Relaxed structures from a DFT study of these cases:
- Fe on Ga's site with added H near the interface of Si3N4 on the polar faces of GaN
- Fe on Ga's site near the interface of Si3N4 on the polar faces of GaN

They can include metastable forms and reference structures, such as a clean host or a free molecule. Learned potentials proposed many of the starting structures, and made any amorphous part.

A periodic cell (FeGa74H22N146Si50, charge +3, net moment 1 μB), relaxed in r2SCAN:
293
Lattice="11.4786 0 0 -0.4415 11.4701 0 -0.2932 -0.2245 23.9293" pbc="T T T"
H 7.147 10.281 0.016
N 10.146 1.23 0.448
N 0.024 6.627 0.542
N 9.167 4.402 0.678
N 10.523 9.622 0.749
N 6.968 1.959 0.792
N 3.831 2.713 0.833
N 0.749 3.56 0.848
N 6.118 4.978 0.766
N 2.161 8.849 0.814
N 4.29 11.087 0.78
N 1.667 0.437 0.933
N 3.049 5.779 0.858
N 8.286 7.348 0.925
N 5.248 8.075 0.895
N 7.384 10.392 0.993
Ga 8.71 2.504 1.214
Ga 10.116 7.83 1.327
Ga 0.823 10.153 1.344
Ga 9.201 10.949 1.252
Ga 6.514 0.269 1.446
Ga 3.386 0.906 1.438
Ga 0.374 1.685 1.357
Ga 5.679 3.172 1.404
Ga 2.585 4.087 1.44
Ga 10.929 4.884 1.392
Ga 4.743 6.26 1.408
Ga 1.774 7.025 1.356
Ga 7.83 5.555 1.455
Ga 3.904 9.334 1.489
Ga 6.981 8.605 1.553
N 8.756 2.513 3.242
N 9.192 10.901 3.248
N 10.938 4.845 3.316
N 10.086 7.835 3.3
N 0.799 10.077 3.33
N 6.524 0.188 3.406
N 3.491 0.942 3.396
N 0.335 1.737 3.438
N 5.635 3.255 3.372
N 2.581 4.002 3.388
N 7.859 5.538 3.38
N 4.805 6.309 3.386
N 1.684 7.074 3.353
N 3.892 9.356 3.417
N 6.983 8.598 3.463
Ga 1.722 0.382 3.867
Ga 9.985 1.199 3.884
Ga 0.806 3.589 3.91
Ga 10.511 9.631 3.933
Ga 6.983 1.991 3.954
Ga 3.891 2.726 4.028
Ga 9.192 4.261 3.968
Ga 6.088 5.021 4.017
Ga 3.024 5.803 3.977
Ga -0.066 6.605 4
Ga 8.332 7.322 4
Ga 2.112 8.84 4.017
Ga 7.434 10.406 3.992
Ga 5.212 8.072 4.054
Ga 4.343 11.142 4.059
N 1.689 0.41 5.924
N 10.017 1.182 5.892
Ga 0.337 1.718 5.9
N 6.991 1.974 5.935
N 0.804 3.539 5.905
N 9.207 4.253 5.931
N 10.514 9.633 5.904
N 3.88 2.722 5.989
N 6.102 5.016 5.967
N 3.009 5.786 5.952
N -0.076 6.566 5.96
N 8.326 7.328 5.953
N 5.205 8.083 5.996
N 2.105 8.868 5.986
N 7.443 10.396 5.959
N 4.327 11.148 6.012
Ga 10.088 7.862 6.546
Ga 6.55 0.194 6.595
Ga 3.431 0.949 6.629
Ga 8.741 2.481 6.579
Ga 5.658 3.229 6.594
Ga 2.571 4.008 6.606
Ga 10.959 4.778 6.587
Ga 7.871 5.535 6.553
Ga 4.773 6.284 6.598
Ga 1.704 7.067 6.589
Ga 6.983 8.607 6.565
Ga 3.877 9.358 6.614
Ga 0.769 10.124 6.603
Ga 9.206 10.871 6.585
H 0.62 1.676 7.884
N 8.776 2.452 8.538
N 10.992 4.787 8.547
N 7.892 5.55 8.497
N 1.717 7.066 8.54
N 10.118 7.974 8.512
N 6.982 8.61 8.516
N 6.562 0.17 8.566
N 3.415 0.924 8.599
N 5.66 3.213 8.553
N 2.568 3.995 8.573
N 4.785 6.27 8.552
N 3.862 9.345 8.562
N 0.722 10.108 8.65
N 9.272 10.822 8.58
N 0.416 1.71 8.877
Ga 9.207 4.278 9.136
Ga -0.044 6.597 9.143
Ga 8.309 7.345 9.118
Ga 5.217 8.063 9.146
Ga 6.991 1.96 9.195
Ga 3.891 2.724 9.234
Ga 6.127 5 9.161
Ga 3.021 5.778 9.21
Ga 7.434 10.357 9.208
Ga 4.325 11.118 9.191
Ga 10.061 1.182 9.253
Ga 0.848 3.57 9.33
Ga 2.13 8.812 9.257
Fe 10.534 9.614 9.32
Ga 1.746 0.376 9.434
N 8.356 7.375 11.024
N 9.202 4.332 11.054
N 6.149 4.977 11.114
N -0.057 6.633 11.054
N 5.248 8.035 11.079
N 4.286 11.081 11.127
N 10.063 1.237 11.17
N 6.999 1.951 11.161
N 3.9 2.739 11.195
N 3.009 5.781 11.166
N 2.151 8.82 11.201
N 7.448 10.383 11.163
N 0.83 3.534 11.303
N 10.587 9.781 11.294
N 1.736 0.41 11.368
Ga 6.491 0.143 11.721
Ga 8.77 2.566 11.719
Ga 10.948 4.874 11.684
Ga 7.879 5.62 11.72
Ga 4.807 6.242 11.712
Ga 10.099 7.898 11.718
Ga 7.001 8.578 11.707
Ga 5.68 3.21 11.779
Ga 1.68 7.036 11.831
Ga 3.943 9.269 11.771
Ga 3.523 0.949 11.918
Ga 0.346 1.708 11.909
Ga 2.62 4.034 11.94
Ga 9.127 11.005 11.919
Ga 0.955 10.082 12.085
H 0.179 1.523 13.439
N 6.132 -0.022 13.549
H 3.803 1.123 13.488
N 8.939 2.956 13.563
N 10.778 5.213 13.599
N 8.08 5.786 13.633
N 5.007 6.094 13.613
N 10.004 7.837 13.612
N 6.983 8.282 13.591
N 1.416 7.093 13.752
N 4.063 8.669 13.752
N 9.053 -0.022 13.94
N 5.604 3.124 13.892
N 2.998 4.223 13.852
H -0.031 4.547 14.018
N 1.568 9.783 13.982
H 6.584 3.362 14.095
Si 9.138 4.578 14.101
H 4.265 9.604 14.142
Si 8.405 7.431 14.152
Si 5.501 7.61 14.207
Si -0.221 6.843 14.275
Si 4.621 4.639 14.391
H 0.455 2.682 14.461
Si 2.395 8.311 14.505
H 9.354 10.959 14.5
Si 5.644 1.308 14.575
Si 6.987 11.149 14.625
Si 8.853 1.709 14.719
N 0.542 3.428 15.156
N 7.281 1.352 15.286
Si 2.139 3.953 15.32
Si 0.901 10.588 15.268
N 1.539 0.802 15.494
N 10.68 10.647 15.683
N 9.189 4.33 15.766
N 4.669 0.486 15.894
N 10.113 1.84 15.909
N 3.32 2.788 15.913
N 5.701 7.639 15.913
N 8.477 7.864 15.854
N 6.593 10.162 15.932
N -0.387 6.799 16.017
N 4.744 4.831 16.111
Si 10.603 3.468 16.191
N 2.814 8.03 16.184
Si -0.094 0.804 16.288
Si 3.036 1.163 16.265
H 9.028 5.118 16.381
N 1.96 5.286 16.42
Si 7.046 8.579 16.455
Si 9.806 7.59 16.909
Si 4.388 7.934 16.914
N 1.296 10.026 16.901
Si 5.287 10.867 16.928
Si 4.59 3.358 17.017
H 6.456 2.061 17.079
Si 3.461 5.412 17.22
Si 0.491 5.768 17.172
Si -0.358 10.196 17.309
N 4.25 9.587 17.522
N 11.082 4.216 17.62
Si 2.515 9.167 17.617
N 5.719 2.352 17.727
H 6.815 6.038 17.84
N 2.606 1.351 17.915
N 10.305 8.917 17.947
N -0.124 0.32 18.008
N 9.401 6.434 18.094
N 4.084 6.703 18.115
N 6.863 0.115 18.176
N 3.503 3.992 18.192
N 7.09 8.759 18.162
H 1.964 0.649 18.262
N 0.602 6.755 18.598
H 8.741 2.139 18.668
Si 7.929 5.986 18.8
Si 2.672 2.717 18.949
Si 7.381 10.354 18.888
N 9.652 2.204 19.115
Si 10.065 3.885 19.062
Si 5.926 1.259 19.171
N 8.361 4.421 19.339
N 2.116 8.845 19.34
Si 10.367 0.684 19.421
Si 10.566 6.511 19.386
N 8.986 10.672 19.502
Si 6.509 8.121 19.732
Si 10.113 9.295 19.654
Si 4.285 6.282 19.845
Si 1.608 7.266 19.949
N 4.986 -0.075 19.956
N 1.304 3.022 19.967
N 3.828 2.29 20.111
N 10.935 4.975 20.084
N 5.425 4.892 20.157
N 2.569 5.852 20.266
N 7.501 6.852 20.255
N 9.896 7.77 20.327
N 4.9 7.923 20.286
N 6.648 9.75 20.325
N 6.408 2.467 20.375
Si 7.123 4.031 20.439
N 2.145 0.319 20.491
Si 1.129 4.649 20.621
N -0.022 9.883 20.605
Si 1.721 10.062 20.582
Si 3.778 0.729 20.794
Si 4.903 3.359 20.763
Si 4.787 9.73 20.812
N 10.99 0.932 21.135
Si 1.13 1.589 21.056
H -0.384 10.693 21.126
Si 8.693 7.368 21.482
H 0.172 8.23 21.528
N 0.706 7.36 21.563
N 3.138 9.879 21.677
Si 7.265 10.091 21.926
N 8.364 0.284 22.147
N 7.355 4.301 22.175
N 0.778 4.821 22.331
N 8.207 8.742 22.334
N 4.511 3.635 22.413
N 9.546 6.021 22.365
N 5.532 10.144 22.412
H 7.559 0.827 22.485
N 4.072 0.935 22.471
Si 9.8 1.26 22.486
N 1.667 2.286 22.545
N 10.115 3.031 22.521
H 5.485 6.12 22.563
Si -0.164 6.23 22.646
Si 8.961 4.396 22.831
Si 5.779 4.723 22.944
Si 3.425 2.403 23.04
Si 0.373 3.343 23.044
Si 4.05 10.824 22.957
H 1.941 8.606 23.721
H 10.15 9.361 23.657
H 7.932 7.279 23.843
H 4.992 7.905 23.803

A periodic cell (FeGa74H22N146Si50, charge +4), relaxed in r2SCAN:
293
Lattice="11.4786 0 0 -0.4415 11.4701 0 -0.2932 -0.2245 23.9293" pbc="T T T"
H 7.21 10.281 0.023
N 10.158 1.228 0.44
N 0.028 6.621 0.539
N 9.182 4.395 0.688
N 6.99 1.958 0.803
N 3.839 2.707 0.841
N 0.758 3.56 0.841
N 6.127 4.971 0.767
N 2.167 8.849 0.821
N 10.532 9.628 0.773
N 4.299 11.089 0.782
N 1.682 0.436 0.897
N 3.051 5.763 0.912
N 8.291 7.342 0.923
N 5.262 8.071 0.888
N 7.406 10.393 1.007
Ga 8.735 2.491 1.253
Ga 10.119 7.826 1.326
Ga 9.218 10.967 1.295
Ga 0.377 1.687 1.367
Ga 5.692 3.165 1.414
Ga 10.943 4.866 1.424
Ga 4.769 6.26 1.412
Ga 1.763 7.031 1.361
Ga 0.833 10.159 1.37
Ga 6.529 0.265 1.452
Ga 3.393 0.9 1.465
Ga 2.572 4.052 1.475
Ga 7.843 5.549 1.463
Ga 3.92 9.332 1.482
Ga 6.996 8.606 1.561
N 0.353 1.729 3.347
N 8.795 2.49 3.275
N 10.964 4.818 3.346
N 1.687 7.069 3.341
N 10.096 7.823 3.291
N 9.208 10.933 3.281
N 6.529 0.187 3.408
N 3.469 0.937 3.414
N 5.651 3.247 3.374
N 2.567 3.989 3.414
N 7.87 5.534 3.384
N 4.807 6.305 3.38
N 3.911 9.356 3.403
N 0.81 10.108 3.352
N 6.999 8.601 3.468
Ga 10.504 9.626 3.909
Ga 1.678 0.439 3.973
Ga 10.085 1.222 3.987
Ga 7.012 1.985 3.96
Ga 3.902 2.724 4.032
Ga 0.798 3.5 4.001
Ga 9.205 4.252 3.981
Ga 6.098 5.017 4.016
Ga 3.022 5.792 3.98
Ga -0.061 6.59 4.003
Ga 8.343 7.318 4.007
Ga 2.132 8.84 3.982
Ga 7.45 10.417 3.999
Ga 5.225 8.073 4.051
Ga 4.344 11.146 4.055
N 7.012 1.975 5.938
N 9.213 4.255 5.939
N 3.019 5.788 5.948
N 2.141 8.839 5.941
N 10.493 9.613 5.873
N 1.681 0.414 5.98
N 10.103 1.2 5.974
N 3.897 2.725 5.989
N 0.81 3.492 5.966
N 6.108 5.022 5.96
N -0.072 6.574 5.966
N 8.333 7.327 5.962
N 5.217 8.086 5.989
N 7.456 10.403 5.969
N 4.341 11.152 6.007
Ga 0.778 10.068 6.449
Ga 6.561 0.201 6.596
Ga 3.443 0.949 6.614
Ga 0.39 1.716 6.615
Ga 8.766 2.474 6.585
Ga 5.677 3.233 6.584
Ga 2.579 4.012 6.601
Ga 10.973 4.774 6.579
Ga 7.878 5.531 6.553
Ga 4.781 6.289 6.594
Ga 1.713 7.061 6.581
Ga 10.087 7.862 6.558
Ga 6.991 8.611 6.566
Ga 3.892 9.365 6.598
Ga 9.222 10.885 6.57
N 8.79 2.458 8.547
N 5.698 3.239 8.542
N 10.983 4.808 8.538
N 7.888 5.553 8.495
N 4.784 6.287 8.545
N 1.711 7.101 8.529
N 6.972 8.619 8.514
N 3.86 9.376 8.546
N 0.595 9.961 8.512
H 0.493 10.983 8.469
N 6.566 0.184 8.566
N 3.48 0.986 8.591
N 0.418 1.727 8.623
N 2.581 4.021 8.57
N 10.083 7.956 8.57
N 9.287 10.819 8.605
Ga 9.204 4.287 9.133
Ga -0.042 6.604 9.142
Ga 8.282 7.337 9.124
Ga 5.209 8.08 9.138
Ga 10.117 1.216 9.232
Ga 7.01 1.97 9.196
Ga 3.952 2.803 9.228
Ga 6.133 5.024 9.159
Ga 3.017 5.807 9.202
Ga 2.139 8.846 9.23
Ga 7.426 10.366 9.2
Ga 4.337 11.137 9.198
Ga 0.828 3.572 9.256
Fe 10.434 9.592 9.308
Ga 1.855 0.819 9.511
N 8.327 7.369 11.029
N 9.197 4.338 11.052
N 6.137 4.986 11.111
N 3 5.804 11.149
N -0.06 6.63 11.05
N 5.233 8.049 11.072
N 4.27 11.1 11.131
N 10.068 1.238 11.156
N 6.995 1.96 11.161
N 3.899 2.755 11.188
N 2.14 8.841 11.166
N 10.542 9.724 11.192
N 7.418 10.388 11.155
N 0.826 3.527 11.257
N 1.725 0.466 11.358
Ga 6.477 0.159 11.724
Ga 8.766 2.571 11.709
Ga 10.95 4.87 11.666
Ga 7.865 5.617 11.723
Ga 4.796 6.254 11.707
Ga 10.073 7.866 11.708
Ga 6.985 8.581 11.706
Ga 5.68 3.223 11.786
Ga 1.672 7.05 11.816
Ga 3.934 9.285 11.761
Ga 3.537 0.975 11.949
Ga 0.314 1.745 11.93
Ga 2.609 4.058 11.931
Ga 9.091 11.009 11.879
Ga 0.944 10.097 12.008
H 3.756 1.134 13.51
H 0.174 1.518 13.451
N 6.117 0.002 13.553
N 8.951 2.959 13.554
N 10.789 5.216 13.588
N 8.085 5.79 13.633
N 5.012 6.106 13.604
N 10.001 7.847 13.604
N 6.981 8.293 13.592
N 1.408 7.121 13.735
N 4.057 8.687 13.741
N 2.974 4.268 13.817
N 9.045 -0.018 13.92
N 5.598 3.135 13.884
N 1.553 9.812 13.939
H -0.017 4.555 14.013
H 6.573 3.388 14.095
Si 9.149 4.582 14.092
Si 8.401 7.436 14.146
H 4.263 9.623 14.128
Si 5.497 7.618 14.199
Si -0.219 6.85 14.261
Si 4.589 4.65 14.372
H 0.455 2.678 14.468
Si 2.387 8.335 14.476
H 9.344 10.961 14.479
Si 5.644 1.334 14.589
Si 6.979 11.161 14.616
Si 8.855 1.717 14.711
N 0.551 3.426 15.158
Si 0.888 10.599 15.242
N 7.285 1.362 15.287
Si 2.166 3.93 15.288
N 1.529 0.807 15.492
N 10.668 10.651 15.671
N 9.201 4.335 15.757
N 4.672 0.484 15.903
N 10.11 1.843 15.908
N 3.349 2.763 15.873
N 5.699 7.647 15.907
N 8.477 7.865 15.851
N 6.595 10.17 15.927
N -0.383 6.8 16.01
N 4.73 4.835 16.1
Si 10.611 3.469 16.184
N 2.812 8.041 16.166
Si -0.096 0.808 16.284
Si 3.024 1.176 16.269
H 9.03 5.122 16.369
N 1.965 5.274 16.413
Si 7.046 8.585 16.444
Si 9.807 7.588 16.899
Si 4.384 7.928 16.904
N 1.286 10.02 16.877
Si 5.285 10.873 16.915
Si 4.558 3.347 16.988
H 6.46 2.08 17.091
Si 3.463 5.404 17.213
Si 0.497 5.761 17.155
Si -0.365 10.197 17.291
N 4.241 9.588 17.511
N 11.081 4.217 17.621
Si 2.505 9.171 17.6
N 5.698 2.347 17.723
H 6.816 6.036 17.84
N 2.596 1.346 17.919
N 10.303 8.916 17.942
N -0.133 0.313 18.003
N 9.406 6.441 18.097
N 4.073 6.706 18.109
N 6.851 0.115 18.175
N 3.505 3.999 18.2
N 7.089 8.764 18.155
H 2.013 0.618 18.307
N 0.608 6.75 18.592
H 8.747 2.139 18.663
Si 7.935 5.982 18.792
Si 2.676 2.717 18.939
Si 7.376 10.359 18.884
N 9.654 2.204 19.12
Si 10.071 3.881 19.059
Si 5.907 1.259 19.161
N 8.371 4.426 19.346
N 2.112 8.849 19.331
Si 10.37 0.685 19.419
Si 10.576 6.511 19.381
N 8.983 10.675 19.502
Si 10.109 9.307 19.638
Si 6.512 8.13 19.719
Si 4.286 6.281 19.833
Si 1.614 7.267 19.936
N 4.985 -0.085 19.96
N 1.319 3.022 19.979
N 3.842 2.282 20.096
N 10.953 4.977 20.08
N 5.436 4.9 20.159
N 7.517 6.866 20.249
N 2.575 5.86 20.275
N 9.891 7.775 20.326
N 4.906 7.92 20.278
N 6.65 9.752 20.324
N 6.407 2.474 20.356
Si 7.133 4.032 20.443
N 2.146 0.314 20.498
Si 1.152 4.649 20.624
N -0.027 9.877 20.605
Si 1.721 10.059 20.582
Si 3.779 0.729 20.795
Si 4.899 3.366 20.755
Si 4.787 9.723 20.814
N 10.991 0.926 21.137
Si 1.13 1.584 21.059
H -0.395 10.678 21.139
N 0.679 7.356 21.541
Si 8.692 7.366 21.495
H 0.167 8.239 21.526
N 3.135 9.867 21.68
Si 7.263 10.098 21.924
N 8.361 0.286 22.149
N 7.363 4.293 22.176
N 0.788 4.822 22.331
N 8.203 8.743 22.335
N 4.513 3.63 22.41
N 9.548 6.014 22.361
N 5.531 10.141 22.409
H 7.566 0.818 22.526
N 4.079 0.932 22.47
Si 9.803 1.254 22.498
N 1.672 2.28 22.55
N 10.125 3.03 22.516
H 5.492 6.111 22.564
Si -0.166 6.223 22.652
Si 8.968 4.384 22.843
Si 5.787 4.715 22.948
Si 3.43 2.396 23.05
Si 0.379 3.342 23.047
Si 4.053 10.822 22.964
H 1.937 8.622 23.728
H 10.166 9.387 23.681
H 7.927 7.267 23.843
H 5.016 7.9 23.797

A periodic cell (FeGa74H22N146Si50, charge +4), relaxed in r2SCAN:
293
Lattice="11.4786 0 0 -0.4415 11.4701 0 -0.2932 -0.2245 23.9293" pbc="T T T"
H 7.228 10.295 0.022
N 10.156 1.221 0.443
N 0.025 6.618 0.538
N 9.177 4.387 0.68
N 6.987 1.95 0.805
N 3.836 2.702 0.839
N 0.757 3.552 0.835
N 6.122 4.966 0.761
N 2.163 8.849 0.823
N 10.531 9.624 0.779
N 4.297 11.083 0.785
N 1.679 0.429 0.901
N 3.048 5.759 0.909
N 8.289 7.338 0.923
N 5.254 8.069 0.884
N 7.41 10.393 1.01
Ga 8.733 2.483 1.252
Ga 10.117 7.824 1.333
Ga 9.222 10.96 1.31
Ga 0.374 1.681 1.367
Ga 5.688 3.159 1.412
Ga 10.938 4.857 1.412
Ga 4.767 6.256 1.409
Ga 1.763 7.03 1.357
Ga 0.828 10.154 1.381
Ga 6.526 0.257 1.458
Ga 3.39 0.894 1.467
Ga 2.57 4.047 1.472
Ga 7.839 5.54 1.452
Ga 3.913 9.328 1.49
Ga 6.988 8.605 1.55
N 0.346 1.718 3.346
N 8.79 2.476 3.274
N 10.958 4.8 3.327
N 1.693 7.069 3.336
N 10.093 7.817 3.3
N 9.212 10.916 3.299
N 6.527 0.175 3.413
N 3.464 0.926 3.417
N 5.644 3.233 3.37
N 2.564 3.982 3.408
N 7.861 5.515 3.367
N 4.805 6.297 3.375
N 3.901 9.349 3.413
N 0.804 10.102 3.363
N 6.987 8.599 3.456
Ga 10.509 9.615 3.942
Ga 1.673 0.432 3.98
Ga 10.081 1.211 3.995
Ga 7.006 1.975 3.963
Ga 3.895 2.714 4.033
Ga 0.795 3.49 3.994
Ga 9.201 4.242 3.972
Ga 6.09 5.003 4.01
Ga 3.021 5.785 3.979
Ga -0.054 6.565 3.978
Ga 8.322 7.301 3.979
Ga 2.121 8.839 4.001
Ga 7.45 10.406 4.005
Ga 5.22 8.065 4.051
Ga 4.341 11.137 4.063
N 7.001 1.96 5.939
N 0.81 3.477 5.95
N 9.208 4.242 5.927
N 3.016 5.781 5.945
N -0.054 6.528 5.917
N 8.299 7.297 5.913
N 10.507 9.589 5.936
N 1.673 0.419 5.983
N 10.093 1.185 5.982
N 3.887 2.71 5.987
N 6.091 4.999 5.953
N 5.212 8.076 5.99
N 2.121 8.848 5.973
N 7.464 10.39 5.981
N 4.34 11.137 6.015
Ga 7.861 5.51 6.541
Ga 10.071 7.775 6.48
Ga 0.783 10.104 6.516
Ga 6.562 0.186 6.605
Ga 3.439 0.936 6.625
Ga 0.377 1.716 6.627
Ga 8.754 2.468 6.584
Ga 5.662 3.214 6.588
Ga 2.572 4.001 6.596
Ga 10.974 4.748 6.572
Ga 4.778 6.276 6.592
Ga 1.703 7.05 6.572
Ga 6.995 8.593 6.559
Ga 3.89 9.35 6.609
Ga 9.227 10.872 6.594
N 10.03 7.63 8.4
N 8.75 2.484 8.541
N 5.652 3.2 8.545
N 10.988 4.747 8.53
N 7.842 5.512 8.482
N 4.784 6.277 8.544
N 1.707 7.077 8.524
N 6.993 8.612 8.509
N 6.577 0.163 8.576
N 3.424 0.928 8.595
N 0.395 1.748 8.608
N 2.579 4.009 8.563
N 3.87 9.349 8.557
N 0.707 10.064 8.64
H 10.267 8.578 8.704
N 9.318 10.89 8.662
Ga 9.194 4.294 9.123
Ga -0.041 6.528 9.121
Ga 8.266 7.284 9.1
Ga 5.23 8.066 9.138
Ga 10.094 1.298 9.236
Ga 6.991 1.964 9.198
Ga 3.896 2.745 9.227
Ga 6.107 4.985 9.156
Ga 3.024 5.783 9.199
Ga 7.454 10.349 9.219
Ga 4.328 11.124 9.194
Ga 0.838 3.531 9.253
Ga 2.177 8.782 9.271
Ga 1.71 0.568 9.384
Fe 10.773 10.251 9.526
N 9.2 4.369 11.045
N -0.05 6.657 11.033
N 8.348 7.397 11.007
N 6.146 4.995 11.109
N 3.01 5.814 11.148
N 5.254 8.055 11.073
N 4.283 11.102 11.127
N 10.065 1.298 11.168
N 6.997 1.972 11.163
N 3.902 2.768 11.184
N 2.156 8.848 11.199
N 7.448 10.407 11.17
N 1.74 0.468 11.335
N 0.832 3.55 11.256
N 10.576 9.832 11.28
Ga 6.483 0.171 11.72
Ga 8.76 2.612 11.714
Ga 10.956 4.89 11.659
Ga 7.875 5.642 11.715
Ga 4.806 6.26 11.706
Ga 10.094 7.91 11.667
Ga 7.005 8.596 11.703
Ga 5.678 3.233 11.782
Ga 1.679 7.054 11.821
Ga 3.961 9.291 11.77
Ga 3.531 0.992 11.905
Ga 0.345 1.758 11.909
Ga 2.612 4.065 11.927
Ga 9.081 11.096 11.942
Ga 1.019 10.148 12.087
H 0.194 1.528 13.435
N 6.123 0.002 13.549
H 3.807 1.144 13.482
N 8.939 2.984 13.562
N 10.792 5.234 13.583
N 8.094 5.816 13.627
N 5.021 6.113 13.605
N 10.012 7.866 13.575
N 6.988 8.309 13.588
N 1.416 7.134 13.738
N 4.07 8.692 13.748
N 2.978 4.279 13.816
N 9.046 0.009 13.938
N 5.597 3.145 13.878
H -0.014 4.573 14.007
N 1.583 9.823 13.973
H 6.573 3.39 14.091
Si 9.151 4.606 14.092
Si 8.414 7.461 14.135
H 4.276 9.627 14.137
Si 5.51 7.624 14.199
Si -0.215 6.868 14.253
Si 4.594 4.657 14.37
H 0.451 2.691 14.455
Si 2.404 8.335 14.486
H 9.347 10.988 14.497
Si 5.62 1.337 14.569
Si 6.976 11.179 14.623
Si 8.841 1.745 14.722
N 0.55 3.435 15.15
N 7.269 1.378 15.285
Si 2.166 3.938 15.284
Si 0.895 10.609 15.263
N 1.526 0.817 15.498
N 10.671 10.658 15.677
N 9.206 4.356 15.757
N 8.489 7.886 15.842
N 4.666 0.484 15.899
N 10.105 1.857 15.911
N 3.348 2.77 15.87
N 5.708 7.654 15.908
N 6.597 10.18 15.928
N -0.379 6.815 16.004
N 4.733 4.841 16.099
Si 10.614 3.482 16.179
N 2.819 8.045 16.174
Si -0.101 0.819 16.286
Si 3.025 1.183 16.268
H 9.041 5.139 16.375
N 1.967 5.282 16.41
Si 7.053 8.596 16.441
Si 9.812 7.601 16.896
Si 4.394 7.933 16.908
N 1.288 10.027 16.892
Si 5.284 10.879 16.915
Si 4.56 3.352 16.986
H 6.452 2.076 17.083
Si 3.465 5.41 17.211
Si 0.499 5.771 17.15
Si -0.365 10.207 17.3
N 4.246 9.592 17.515
N 11.084 4.226 17.618
Si 2.511 9.173 17.607
N 5.695 2.347 17.719
H 6.817 6.042 17.834
N 2.6 1.351 17.919
N 10.305 8.924 17.946
N -0.135 0.324 18.006
N 9.408 6.449 18.092
N 4.079 6.708 18.109
N 6.853 0.12 18.175
N 3.506 4.003 18.198
N 7.094 8.769 18.153
H 2.018 0.622 18.306
N 0.609 6.756 18.589
H 8.746 2.146 18.666
Si 7.937 5.988 18.786
Si 2.677 2.721 18.938
Si 7.378 10.364 18.884
N 9.653 2.21 19.122
Si 10.072 3.886 19.055
Si 5.907 1.262 19.159
N 8.371 4.431 19.34
N 2.116 8.849 19.334
Si 10.368 0.691 19.422
Si 10.577 6.515 19.377
N 8.983 10.679 19.504
Si 10.109 9.31 19.641
Si 6.513 8.133 19.716
Si 4.288 6.283 19.832
Si 1.615 7.268 19.936
N 4.986 -0.083 19.959
N 1.318 3.023 19.976
N 3.841 2.283 20.096
N 10.953 4.981 20.077
N 5.436 4.901 20.158
N 7.518 6.869 20.245
N 2.575 5.861 20.273
N 9.891 7.776 20.325
N 4.908 7.922 20.277
N 6.65 9.754 20.322
N 6.408 2.477 20.353
Si 7.131 4.036 20.436
N 2.147 0.313 20.495
Si 1.151 4.65 20.622
N -0.026 9.877 20.608
Si 1.723 10.059 20.584
Si 3.78 0.729 20.794
Si 4.899 3.367 20.753
Si 4.788 9.725 20.814
N 10.992 0.925 21.136
Si 1.131 1.583 21.056
H -0.392 10.68 21.14
N 0.678 7.355 21.54
Si 8.692 7.364 21.494
H 0.168 8.238 21.527
N 3.136 9.866 21.681
Si 7.263 10.096 21.924
N 8.361 0.284 22.148
N 7.361 4.293 22.171
N 0.786 4.82 22.329
N 8.203 8.741 22.334
N 4.51 3.629 22.407
N 9.547 6.011 22.358
N 5.532 10.14 22.409
H 7.565 0.817 22.521
N 4.08 0.93 22.469
Si 9.803 1.25 22.499
N 1.673 2.277 22.546
N 10.125 3.025 22.513
H 5.489 6.111 22.561
Si -0.169 6.222 22.651
Si 8.966 4.379 22.837
Si 5.784 4.714 22.944
Si 3.429 2.393 23.048
Si 0.378 3.338 23.042
Si 4.053 10.819 22.965
H 1.932 8.63 23.73
H 10.165 9.386 23.687
H 7.932 7.265 23.842
H 4.999 7.9 23.794
